{"formula": "HfTeSe4", "sg": "P2/m", "case": "sheet, 3 layers", "xc": "HSE06+D3(BJ)", "remark": "doubtful", "hole effective mass (harmonic mean over directions) [m_0]": 0.149}
{"formula": "ThNAt", "sg": "P4/nmm", "case": "neutral missing N atom, 24-atom cell, chemical potentials of the pure elements", "xc": "rVV10", "formation energy [eV]": 4.74}